DFT results

We ran DFT-PBEsol on In2N7Sc5 [C2/m, no. 12] (48% unlike-species pairs, C2/m ordering) and found that its E − E(C2/m order, 38% unlike pairs) is 7.334 meV atom⁻¹.